Computed values

Li3HF2 (C2/c) | DFT-PBEsol | mean interatomic distance between fluorine and its 6 nearest neighbouring atoms: 1.999 Å | mean interatomic distance between hydrogen and its 6 nearest neighbouring atoms: 2.009 Å